Computed values

Compound  Case  Functional  Remark  Lattice constant a [Å]  Lattice constant c [Å]
Gd-doped wurtzite AlN with Gd on 16.7% of cation sites  (0001) film, equibiaxial strain -1%, one SQS realization, cell contents Al40Gd8N48  r2SCAN+rVV10  not checked against measurements  3.195  5.144